DFT results

| Formula | Space group | Method | Formation energy [eV/atom] |
|---|---|---|---|
| Rb₂Li₄VSbS₈ | P4̄2m | r2SCAN+rVV10 | -1.14 |